First-principles data

Sc6Pd3LiAg2 in Immm by PBEsol => formation energy from the elements -0.54 eV atom⁻¹